DFT (r2SCAN) predicts that In4C (P-3m1, #164) has a calculated density of 6.27 g cm⁻³, a crystal binding energy relative to isolated atoms of 3.40 eV per atom and a density of states at the Fermi energy of 0.37 per eV per atom.
DFT (r2SCAN) predicts that MnCr2Ge (Fm-3m, #225) has a calculated density of 7.31 g cm⁻³, an energy above the convex hull of competing phases of 16 meV atom⁻¹, a crystal binding energy relative to isolated atoms of 3.58 eV per atom and a density of states at the Fermi energy of 0.26 per eV per atom.